First-principles data

formula; case; theory; remark; result
P21/c-phase Hf0.5Zr0.5O2 with 3.12% of the cation sites taken by Sc and 1.56% of the anion sites taken by F; σ = 0, single SQS configuration, Zr16Hf15ScO63F; LDA; not checked against measurements; energy relative to the polar Pca21 phase -42.9 meV per formula unit
ferroelectric Pca2_1 HfO2(001) film sandwiched between W(110) electrodes under short-circuit conditions; 8 cation planes thick, bcc W strained to fit the film, abrupt single-domain model, polarization counted from cubic fluorite, with 1/2 H added for each outermost cation at its top interface, polarized toward the top interface, planes counted from the interface that the polarization points away from; r2SCAN+rVV10; not checked against measurements; "out-of-plane polar cation-anion offset in cation plane 2 0.28 Å; out-of-plane polar cation-anion offset in cation plane 3 0.30 Å; out-of-plane polar cation-anion offset in cation plane 4 0.30 Å; out-of-plane polar cation-anion offset in cation plane 5 0.30 Å; out-of-plane polar cation-anion offset in cation plane 6 0.30 Å; out-of-plane polar cation-anion offset in cation plane 7 0.31 Å"
overall reaction Co(CO)4(g) + 6 SiH2Cl2(g) = CoSi2(s) + 4 SiHCl3(g) + 4 CO(g) + 4 H2(g); -; rev-vdW-DF2; this method missed its lab check, putting depositions too far uphill; "electronic reaction energy 0.44 eV; reaction free energy with each gas at 1 bar (200 °C) -2.45 eV; reaction free energy with each gas at 1 bar (300 °C) -2.97 eV; reaction free energy with each gas at 1 bar (400 °C) -3.51 eV"
amorphous In-Ga-Zn oxide (In:Ga:Zn = 2:3:1); "Ga atom (neighbours O at 1.84, 1.87 and 1.98 Å; nearest metal Zn at 2.62 Å; 2.44 Å from the defect) with the most spin in its sphere at an O vacancy holding one H (charge 0; as H on metal; the missing O was bonded to 3 In; nearest metals In at 2.0 Å, In at 2.1 Å, Ga at 2.4 Å, In at 2.6 Å and Ga at 3.1 Å)"; r2SCAN; "not checked against measurements; a learned potential made the glass; it may ionize in a larger cell; this method's Ga and In couplings were 30 to 70% too small in two measured radicals; the isotropic part lacks core polarization; this form is never the stable one in HSE06"; "isotropic ⁶⁹Ga hyperfine coupling 2753 MHz; principal ⁶⁹Ga hyperfine value (smallest in size) 2679 MHz; principal ⁶⁹Ga hyperfine value (middle in size) 2681 MHz; principal ⁶⁹Ga hyperfine value (largest in size) 2898 MHz"